Computed values

[RPBE] platinum silicide (Pnma), P on the Si site (P_Si) (remark: not checked against measurements; the crystal distorts easily, so it may depend on the cell): relative formation energy of P (most stable site = 0) under extreme Pt-rich conditions, at which a native defect forms at no energy cost = 0.00 eV, relative formation energy of P (most stable site = 0) under extreme Si-rich conditions, at which a native defect forms at no energy cost = 0.05 eV, formation energy above that of the most favorable P site, for chemical potentials at the middle of their allowed range = 0.00 eV